GaAl₅P₆ in P31m; r²SCAN+rVV10; modulus of rigidity: 51 GPa; modulus of elasticity: 128 GPa
Ba₂Ca₅AgW₈O₃₂ in P1, element: O; r²SCAN+U+rVV10; formation energy of a surface O vacancy: 2.54 eV
CsTi₁₈Mo₃C₁₈O₆ in P6̄2m; r2SCAN meta-GGA; signed distance to the hull of all other phases (positive above): 21 meV/atom; density of states at the Fermi level: 0.20 per eV per atom
Cu₂ZnSiTe₄ in Pmn2₁; HSE06 hybrid DFT; net magnetization: 0.00 μB per atom
Hf₈N in Pnnm; r2SCAN meta-GGA; density: 13.13 g/cc; signed distance to the hull of all other phases (positive above): 7 meV/atom; cohesive energy: 6.66 eV atom⁻¹; density of states at the Fermi level: 0.58 per eV per atom
nickel tellurite (NiTeO₃) in P6₃; r²SCANh; enthalpy of formation: -1.22 eV atom⁻¹
LiSc₇Zn₈ in Pm3̄m; r2SCAN meta-GGA; density: 4.85 g/cc; signed distance to the hull of all other phases (positive above): 16 meV/atom; cohesive energy: 2.96 eV atom⁻¹; density of states at the Fermi level: 0.65 per eV per atom
NiAu₃₁Tl₁₅PbSb₄P₂₈ in Pm; DFT-LDA; density: 10.88 g/cc; signed distance to the hull of all other phases (positive above): 41 meV/atom; density of states at the Fermi level: 0.29 per eV per atom
B₄As₃P in I4̄2m, (101) face; r2SCAN meta-GGA (remark: may be polar); surface formation energy: 1.88 J m⁻²
Co₂NbIn in Fm3̄m; r2SCAN meta-GGA; enthalpy of formation: -0.13 eV atom⁻¹
Ag16In16PSe15S15At in P1; HSEsol; enthalpy of formation: -0.51 eV atom⁻¹
BS in R3m; HSE06+D3; net magnetization: 0.00 μB per atom